compound & symmetry & system & functional & remark & result \\
\hline
oxidation of the Ge-H bond in the SiGe cluster model GeH(SiH$_3$)$_2$-H by aqueous peracetic acid & - & single-step oxidation in 1 M etchant, 3 extra water molecules treated explicitly & ωB97M-V/SMD//B3LYP-D4 & this method missed its lab check; B3LYP-D4 and ωB97M-V disagree, so the saddle may be misplaced; probably too high, as this functional overestimates saddles with a long O-O bond; ωB97M-V's barriers for Ge and SiGe are far above those from measured etch rates & effective activation Gibbs energy at 25 °C (maximum rise above the lowest preceding minimum, reactants included) 131.8 kJ mol⁻¹; log10 of the reaction rate per bond in 1/s from the Eyring equation at 25 °C with 1 M etchant -10.3; log_10 of the second-order transition-state theory rate constant per bond in M⁻¹ s⁻¹ (25 °C, dilute limit) -10.3 \\
gaseous Zr(OiPr)3 & - & name: triisopropoxozirconium & ωB97M-V without VV10//ωB97X-D3(BJ) & not checked against measurements & mean static electronic polarizability volume α′ 27.1 Å3 \\
HCOOH(ads) → HCO(ads) + OH(ads) on F-covered Mo(110), initial F coverage 7.1 atoms nm⁻² & - & surface cell area 1.12 nm² & RPBE//rev-vdW-DF2 & the barrier may be too high, as the path starts above the reactants' lowest state; the layer rearranges into a higher form than its reference, and a lower one may exist; any barrier to entering the layer is left out & E$_a$,app (from the gas-phase reactant) 0.40 eV \\
ordered Hf$_{0.5}$Zr$_{0.5}$O$_2$ & #65 & As at an interstitial site (As$_\text{i}$) & DD-RSH-CAM & a lower state may be missing; this method missed its lab check & highest thermodynamically stable charge state 5 e \\
CH$_3$CH on Si-terminated Mo$_5$Si$_3$(110) & - & - & rev-vdW-DF2 & - & shortest adsorbate-to-substrate C–Si bond distance 1.93 angstrom; C–H bond distance in the adsorbate 1.10 angstrom; intra-adsorbate C–C bond length 1.53 angstrom \\
dried amorphous SiO$_2$ surface with strained, exposed Si and a free OH density of 1.4 nm⁻² & - & Cl atom (in ClF; bonded to F, and to O of the surface) of reacted ClF3 (split into ClFO (with O from the slab, with no bond to the surface) and 2 × F (on Si)), at a coverage of 0.69/nm² & r²SCAN ΔSCF on r²SCAN+rVV10 geometries & not checked against measurements; one small patch, and a learned potential made the glass; the surface is metastable, as it has a lower form; other products may be lower; less sure, as electrons probably drifted into a level that the hole pulls down & ΔBE(Cl 2p3/2) vs. gas-phase ClF$_3$ (reference Cl bonded to 3 F) -1.74 eV; Cl 2p3/2 final-state shift (screening part only) vs. Cl bonded to 3 F in ClF$_3$(g) -0.95 eV \\
bare α-Al2O3(0001) & - & surface Al atom (bonded to 3 O, and to F of the adsorbate; 0.2 Å above the adsorbate-free surface's top heavy atom) beside intact adsorbed octafluorocyclobutane, coverage 0.73 per nm² & PBEsol ΔSCF on r²SCAN+rVV10 geometries & its lab check passed, but had no case like this; its calibration, in a metal, may not carry over & E$_B$(Al 2p3/2) (adsorbate-free surface E$_{vac}$ = 0, calibrated to one experimental line) 78.93 eV \\
δ-ZnCl$_2$ (100) slab & - & reaction Zn* + Cl* + CH4(g) → Zn(CH3)* + HCl(g) at a top Zn atom (originally bonded to 4 Cl), 1.82 nm² surface cell & ωB97M-V//r²SCAN+rVV10 & not checked against measurements; a state may be metastable & ΔE$_{uptake}$ of the ligand 2.21 eV \\
cubic lanthanum dihydride & - & structure optimized with r2SCAN & GGA-PBEsol & - & average carrier speed at the Fermi level 5.18 ×10⁵ m/s \\
gaseous InH2Cl⁻ & - & doublet, anion of: chlorodihydridoindium & ωB97X-D3(BJ) & - & harmonic wavenumber of normal mode 1 of 6 in order of increasing frequency 259 cm⁻¹; harmonic wavenumber of normal mode 2 of 6 in order of increasing frequency 417 cm⁻¹; harmonic wavenumber of normal mode 3 of 6 in order of increasing frequency 508 cm⁻¹; harmonic wavenumber of normal mode 4 of 6 in order of increasing frequency 604 cm⁻¹; harmonic wavenumber of normal mode 5 of 6 in order of increasing frequency 1579 cm⁻¹; harmonic wavenumber of normal mode 6 of 6 in order of increasing frequency 1584 cm⁻¹ \\
non-crystalline In–Ga–Zn oxide with [In]:[Ga]:[Zn] = 2:2:1 & - & In atom (with a share of the trapped electrons; neighbours O at 2.07, 2.12, 2.32 and 2.51 Å; nearest metal In at 2.74 Å; 2.64 Å from the defect) at interstitial H (charge -1; as a hydroxyl; nearest metals In at 2.6 Å, Ga at 2.7 Å, In at 2.8 Å, In at 2.9 Å and In at 2.9 Å) & HSE06 on r²SCAN geometries & such values missed their lab check, which had only other elements; a learned potential made the glass; the structure isn't a minimum in HSE06; metals trap two of the electrons, and in HSE06 such forms are almost never as stable as charge +1; includes a lasting rearrangement of the glass & quadrupole coupling constant C_Q of ¹¹⁵In -496 MHz; η$_Q$ 0.34 \\
O3≡Ge• dangling bond near the GeO$_2$/Ge(001) interface & - & 3.7 Å into the amorphous GeO2 from interface 2, total charge 0, reaction: Ge• + NH3 → Ge-NH2 + H & r²SCAN+rVV10 & one path at one site in one model; the bonds that change differ from those named; an end point may not be fully relaxed; the end is hardly a minimum; the products have a lower arrangement; not checked against measurements & activation energy for the reverse reaction, E$_a$,r 0.00 eV \\
m-phase Hf$_{0.5}$Zr$_{0.5}$O$_2$ (P21/c), uncompensated V_O site fraction 3.12% & - & zero stress, one Hf$_{16}$Zr$_{16}$O$_{62}$ special quasirandom structure (SQS) & HSE06 hybrid DFT & not checked against measurements & calculated energy band gap (counting any defect levels) 1.78 eV \\
non-crystalline In–Ga–Zn oxide with [In]:[Ga]:[Zn] = 2:1:2 & - & O atom (bonded to 2 In and 1 Ga; 3.36 Å from the defect) at an O vacancy holding one H (charge +1; as H on metal; the missing O was bonded to 3 In; nearest metals In at 2.1 Å, In at 2.1 Å, In at 2.6 Å, In at 3.3 Å and Zn at 3.5 Å) & r2SCAN meta-GGA & not checked against measurements; a learned potential made the glass; without the cell's charged background, about 0.2 eV higher per unit of positive charge; with the core hole its sign may differ & initial-state O 1s core-level shift (CLS) from the mean O binding energy in the defect-free film 0.11 eV; initial-state O 1s core-level binding energy shift relative to the same atom in the defect-free structure 0.21 eV \\
bare C54-TiSi2(001) & - & RuO4 adsorbed, 1.57 nm² cell & transition-state theory on rev-vdW-DF2//r²SCAN+rVV10 & not checked against measurements; includes a rearrangement of the surface; the adsorbed molecule has a nearly broken bond; the slab has a lower form & Arrhenius desorption activation energy of the intact molecule at 250 °C 6.53 eV; 150 °C rate constant for desorption as the intact molecule, as log10(k/s⁻¹) -60.1; 250 °C rate constant for desorption as the intact molecule, as log10(k/s⁻¹) -45.2; 350 °C rate constant for desorption as the intact molecule, as log10(k/s⁻¹) -35.1; 450 °C rate constant for desorption as the intact molecule, as log10(k/s⁻¹) -27.9 \\
Al-doped rutile TiO$_2$ with 2 Al replacing Ti and 1 O vacancy per 8 formula units & - & lowest arrangement found, (110) film strained 50% of the way to the lattice of SnO2, space group P1, the ideal rutile cell's axes a ≤ b, single domain at 0 K and fixed strain & GGA-PBEsol & the same calculation in r2SCAN+rVV10 missed its lab check; functionals disagree on whether it's polar; the cell is polar, so this may be a frozen ferroelectric's response; its symmetry isn't settled; undoped rutile TiO2 comes out much too soft & mean zero-frequency dielectric permittivity ε(0) 140; out-of-plane static κ 48.3; ε$_s$ along a 176; ε$_b$(0) 208; static relative permittivity along the c axis 35.2 \\
Ge(110) with a single hydrogen atom chemisorbed on each first-layer germanium atom & - & etch step (*Ge)(*GeH)2GeH + HF(g) → (*Ge)(*GeH)GeHF + *GeH2 (HF breaking the Ge-Ge chain bond), 1.36 nm² surface cell & HSE06-D3(BJ)//r²SCAN+rVV10 & r2SCAN+rVV10 missed its lab check on barriers & barrier height ΔE‡ above the adsorbed pre-reaction complex 2.08 eV; energy of the transition state with respect to the infinitely separated reactants 1.94 eV; ΔE‡_rev 1.24 eV \\
non-crystalline In–Ga–Zn oxide with [In]:[Ga]:[Zn] = 1:1:4 & - & In atom (bonded to 5 O; 3.45 Å from the defect) at interstitial H (charge -1; as H on metal; nearest metals Zn at 1.6 Å, Zn at 2.0 Å, Zn at 2.5 Å, Zn at 2.7 Å and Zn at 3.1 Å) & r2SCAN meta-GGA & not checked against measurements; a learned potential made the glass; usually not the lowest form at this charge; without the cell's charged background, about 0.2 eV higher per unit of positive charge; with the core hole its sign may differ & initial-state In 1s core-level shift (CLS) from the mean In binding energy in the defect-free film 0.34 eV; initial-state In 1s core-level binding energy shift relative to the same atom in the defect-free structure -0.01 eV \\
isolated slab with 3 metal-atom layers built from bulk non-polar Pbcn ZrO$_2$ in the (111) orientation & - & clean slab, indexed to a 5.0 × 5.6 × 5.2 Å bulk cell & r²SCAN+rVV10 & not checked against measurements; the Pbcn crystal isn't quite a minimum; the film left that phase as it relaxed, and what it became depends on the search & average metal–oxygen bond distance for surface O bonded to 2 cations 2.01 angstrom; mean Bader charge of 2-coordinate oxygen at the surface -1.27 e; average metal–oxygen bond distance for surface O bonded to 3 cations 2.16 angstrom; mean Bader charge of 3-coordinate oxygen at the surface -1.34 e; average metal–oxygen bond distance for surface O bonded to 4 cations 2.22 angstrom; mean Bader charge of 4-coordinate oxygen at the surface -1.34 e \\
zinc-blende AlAs & F-43m & interstitial C & DD-RSH-CAM & a lower state may be missing; this method missed its lab check & q$_{min}$ (lowest stable charge state) -2 e \\
NO adsorbed on the hydroxylated anatase TiO$_2$ (001) surface (4.7 terminal OH nm⁻²) & - & adsorbed as the whole molecule, 0.78 per square nanometre & r²SCAN+rVV10 & not checked against measurements; the real surface's reconstruction is left out & ΔE$_{ads}$ (negative means binding) -0.30 eV \\
non-crystalline In–Ga–Zn oxide with [In]:[Ga]:[Zn] = 3:1:1 & - & In atom (bonded to 5 O; 3.48 Å from the defect) at an O vacancy (charge +2; the missing O was bonded to 2 In, 1 Ga and 1 Zn; nearest metals Zn at 2.1 Å, In at 2.4 Å, Ga at 2.5 Å, In at 2.7 Å and Zn at 3.3 Å) & HSE06 on r²SCAN geometries & such values missed their lab check, which had only other elements; a learned potential made the glass; includes a lasting rearrangement of the glass & quadrupole coupling constant C_Q of ¹¹⁵In -226 MHz \\
the aqueous cleavage of the In-As bond of In(OH)2(H2O)-AsH2 (a cluster model of InAs) by HCl & - & 3 further explicit waters, etchant at 1 mol/L, its parts already together, a path on which the metal first binds the new group & r²SCAN-D4/SMD//B3LYP-D4 & this method missed its lab check; includes the metal's uptake of water; the metal may hold too few waters & reactant-complex free energy at 25 °C, referenced to the free reactants -54.5 kJ mol⁻¹; Gibbs free energy change at 25 °C from the separated reactants to transition state 1 (In-Cl bond-forming step) -38.6 kJ mol⁻¹; Gibbs free energy of the first intermediate (bond intact, new non-water ligand on the metal) relative to the separated reactants at 25 °C -75.1 kJ mol⁻¹; Gibbs free energy change from the isolated reactants to the second transition state (hydrogen transfer) at 25 °C 14.5 kJ mol⁻¹; ΔG(separated reactants → Int2) at 25 °C, with the bond still intact and a new ligand other than water on the metal -23.9 kJ mol⁻¹; ΔG(TS3, In–As cleavage) vs. separated reactants at 25 °C -8.5 kJ mol⁻¹ \\
amorphous InGaZnO4 of low density (5.53 g/cm³) & - & In atom (neighbours O at 2.06, 2.08, 2.17 and 2.25 Å; H at 1.88 Å; nearest metal In at 3.09 Å; 1.88 Å from the defect) at an O vacancy holding one H (charge +1; as H on metal; the missing O was bonded to 2 In and 1 Ga; nearest metals In at 2.0 Å, In at 2.2 Å, Ga at 2.9 Å, Ga at 3.1 Å and Zn at 3.2 Å) & HSE06 on r²SCAN geometries & such values missed their lab check, which had only other elements; a learned potential made the glass & quadrupole coupling constant C_Q of ¹¹⁵In 207 MHz; η$_Q$ 0.77 \\
NaCl-type MgO with 4 Ca substituted for Mg per 16 formula units & - & single quasirandom supercell, lattice fixed at its zero-stress parameters, P1 symmetry, a ≤ b ≤ c in pseudocubic notation, single-domain state at 0 K & r²SCAN+rVV10 with PBEsol's Born charges and ε∞ & this method missed its lab check; r2SCAN+rVV10 misses the rise in permittivity seen in real (Be,Mg)O films & minimum principal static relative permittivity 12.9; middle principal value of the diagonalised static permittivity tensor 14.4; highest principal value of the static permittivity tensor 15.7 \\
short-circuited Ru(0001)/Hf$_{0.5}$Zr$_{0.5}$O$_2$(111)/Ru(0001) capacitor with a polar Pca2_1 film & - & 6 cation planes thick, ordered alloy, at -2% biaxial strain, hcp Ru strained to fit the film, abrupt single-domain model, polarization counted from cubic fluorite & LDA on r²SCAN+rVV10 geometries & the same calculation in r2SCAN+rVV10 missed its lab check; includes any change in the interface's bonding & change in the interfacial barrier E$_C$ − E$_F$ on ferroelectric switching (P away from minus toward the electrode) -0.20 eV \\
freestanding (110)-oriented film of rocksalt GaN (Fm-3m, 12 cation layers thick) & - & clean surface & r²SCAN+rVV10 & the same calculation in HSE06 missed its lab check; it may have no barrier to the lower form; only metastable; the k-mesh can miss a band edge & bulk-referenced ionization potential (average of the two surfaces) 5.67 eV \\
pseudomorphic tungsten on gold (110) & - & 3 ML thick & r²SCAN+rVV10 & - & surface work function 4.41 eV; d$_{min}$(first layer–Au_sub) 2.91 angstrom; QTAIM (Bader) charge per atom of the first layer 0.48 e; surface-layer spin moment per atom, magnitude, from Hirshfeld analysis 0.00 Bohr magnetons; top-layer d-band center, ε$_d$ − E$_F$ 0.12 eV \\
single Ga adatom on a free-standing pristine 1T-HfSe$_2$ monolayer & - & - & rev-vdW-DF2 on r²SCAN+rVV10 geometries & the same calculation in r2SCAN+rVV10 missed its lab check & binding energy at the most stable site, relative to the free atom (positive = bound) 2.25 eV \\
Ir & Fm-3m & Bi on Ir's site & r2SCAN meta-GGA & - & relaxation volume V$_{rel}$ calculated with a supercell of 216 lattice sites 8.8 Å3; d$_{min}$(defect–Ir) 2.79 angstrom; Bader charge on the Bi point-defect atom 0.95 e \\
the gas-phase reaction W(NEtMe)6 → W(NHMe)(NEtMe)5 + C2H4 & - & - & ωB97M-V//PBE0-D3(BJ) & not checked against measurements & enthalpy of reaction at 298 K 64.7 kJ mol⁻¹; Δ$_r$G (298 K, 1 bar) 10 kJ mol⁻¹; Δ$_r$G (500 K, 1 bar) -27 kJ mol⁻¹; Δ$_r$G (700 K, 1 bar) -64 kJ mol⁻¹ \\
gas-phase reaction BH3(NHMe2) → BH3 + HNMe2 & - & - & PBE0-D3(BJ) & - & initial-state B-N bond length for the ligand that is lost 1.623 angstrom; total Wiberg-Mayer bond order to the dissociating ligand 0.74; k$_{rel}$ (relaxed force constant) of the bond undergoing dissociation 215 N/m; atoms-in-molecules (AIM) charge on the leaving ligand in the reactant 0.07 e; vertical electronic dissociation energy (unrelaxed fragments) 240 kJ mol⁻¹ \\